Calculated properties

PBEsol, with HSE06's band energies predicts that MgZn5O6 in P31m, trigonal (carriers: electrons) has a thermopower magnitude at an electron density of 10¹⁸ cm⁻³ from the same model of 290 μV/K and a HSE06 electron DOS effective mass of 0.28 m_e.